Calculated properties

When substitutional Fe_Hf defect at the (010) 180° domain wall of Pca2_1 Hf0.5Zr0.5O2 (wall: locally Pbca with tetragonal pattern reversed and polar layers in register, cation order: alternating planes along c, charge: -1, defect position: (0, 0, 0) in nonpolar parent cell, wall area per defect: 53 Å², wall motion: O crosses cation plane) is calculated with r2SCAN+rVV10 (remark: not checked against measurements; uncorrected for its images' field, which can attract the wall), the activation energy of the single wall step that crosses the defect, taken in the easier direction is 0.762 eV, the energy barrier for the DW to step through the point defect, hard direction of motion is 0.799 eV, the overall migration barrier of the domain wall past the defect in the easier direction is 0.807 eV and the overall energy barrier for the domain wall to pass the defect, harder direction is 0.810 eV.
We ran r2SCAN on r2SCAN+rVV10 geometries on substitutional Si_Hf defect at the (010) 180° domain wall of Pca2_1 HfO2 (with the tetragonal pattern reversed and the polar layers in register, which is locally Pbca, at -2% biaxial strain across the polar axis, charge 0, defect at (0, 0, 0) of the non-polar parent's cell, one defect per 52 Å² of wall, wall moving with oxygen crossing the cation plane) (remark: not checked against measurements; a lower path may be missing) and found that its activation energy of the single wall step that crosses the defect, taken in the easier direction is 0.365 eV, its energy barrier for the DW to step through the point defect, hard direction of motion is 0.765 eV, its overall migration barrier of the domain wall past the defect in the easier direction is 1.114 eV and its overall energy barrier for the domain wall to pass the defect, harder direction is 1.129 eV.
When Mg_Ga at the 180° domain wall parallel to (11-20) in hexagonal wurtzite GaN (a-plane (armchair) inversion domain boundary, q = -1, one defect in every 114 Å² of boundary, no bowing during motion) is calculated with LDA on r2SCAN+rVV10 geometries (remark: not checked against measurements; uncorrected for its images' field, which can attract the wall), the activation energy of the single wall step that crosses the defect, taken in the easier direction is 2.191 eV, the energy barrier for the DW to step through the point defect, hard direction of motion is 2.191 eV, the overall migration barrier of the domain wall past the defect in the easier direction is 2.319 eV and the overall energy barrier for the domain wall to pass the defect, harder direction is 2.319 eV.
When a dopant–vacancy pair (Mn on Ti, vacancy on O) at the 180° domain wall parallel to (100) in tetragonal BaTiO3 (a and b axes locked to SrTiO3, migration of a wall held planar, one defect pair per 65 Å² of wall, overall charge 0, nonpolar parent-cell positions (0.5, 0.5, 0.5) and (0.5, 0.5, 0)) is calculated with r2SCAN+rVV10 (remark: not checked against measurements; one structure has almost no gap; the defect partly reverses its neighbours), the activation energy of the single wall step that crosses the defect, taken in the easier direction is 0.120 eV, the energy barrier for the DW to step through the point defect, hard direction of motion is 0.138 eV, the overall migration barrier of the domain wall past the defect in the easier direction is 0.374 eV and the overall energy barrier for the domain wall to pass the defect, harder direction is 0.374 eV.
When Mn_Zn at the 180° domain wall parallel to (21-30) in hexagonal wurtzite ZnO (IDB* wall with one kink per 2.5 unit cells, moving by kink propagation, q = 0, wall area per defect 89 Å²) is calculated with r2SCAN on r2SCAN+rVV10 geometries (remark: not checked against measurements), the activation energy of the single wall step that crosses the defect, taken in the easier direction is 0.460 eV, the energy barrier for the DW to step through the point defect, hard direction of motion is 0.461 eV, the overall migration barrier of the domain wall past the defect in the easier direction is 0.510 eV, the overall energy barrier for the domain wall to pass the defect, harder direction is 0.523 eV and the intrinsic domain-wall motion barrier (no defect) for the same wall area is 0.486 eV.
We ran LDA on r2SCAN+rVV10 geometries on substitutional P_Hf defect at the (010) 180° domain wall of Pca2_1 Hf0.5Zr0.5O2 (wall: locally Pbca with tetragonal pattern reversed and polar layers in register, cation order: alternating planes along c, charge: +1, defect position: (0, 0, 0) in nonpolar parent cell, wall area per defect: 53 Å², wall motion: O crosses cation plane) (remark: not checked against measurements; the defect partly reverses its neighbours; a lower path may be missing; uncorrected for its images' field, which can attract the wall) and found that its activation energy of the single wall step that crosses the defect, taken in the easier direction is 0.699 eV, its energy barrier for the DW to step through the point defect, hard direction of motion is 0.961 eV, its overall migration barrier of the domain wall past the defect in the easier direction is 1.544 eV and its overall energy barrier for the domain wall to pass the defect, harder direction is 1.544 eV.